Q: What does rev-vdW-DF2 give for a 2D form of α-TiCl3 (1 layer)?
A: The mean NN distance is 2.414 Å, the thickness between the outermost atoms is 2.817 Å and the unit-cell edge length a is 5.961 Å.

Task: estimate the PBEsol result for ordered W0.5Mo0.5Si2 (space group P2).
Answer: unit-cell edge length a 4.579 Å, b lattice parameter 6.593 Å and c 7.937 Å